Simulation summary

We ran r2SCAN+rVV10 on the band of the Si-O stretch of OH bonded to Si (the higher in wavenumber of 2 such; one mode per cell) on α-quartz SiO2(0001) with 9.7 geminal silanols per nm² (cell area 1.4 nm²) (remark: such values missed their lab check in r2SCAN+rVV10) and found that its band position (harmonic approximation) is 949 cm⁻¹ and its harmonic frequency of the deuterated isotopologue (D replacing H) is 946 cm⁻¹.